formula & symmetry & functional & remark & Ta₂CrFe₃–Ta₂CrRu₃ mixing energy (R-3m endmembers as reference) [meV/atom] \\
\hline
RuFe₂CrTa₂ & C2/m & DFT (PBEsol) & doubtful: the cell and its end members may not have kept one structure & -0.764 \\